formula  space group  system  method  result
RuCo4Cu9  P-6m2  -  HSE12s  electronic DOS in a window of about ±0.4 eV centered on the Fermi energy 0.366 states/eV per atom; spin polarization P close to the Fermi level -34.69 %; maximum site-projected spin moment 2.330 μ_B
Ta4MoC4  I4/m  (100) slab, 10.4-Å-thick slab  GGA-PBEsol  electronic DOS in a window of about ±0.2 eV centered on the Fermi energy 0.482 states/eV per atom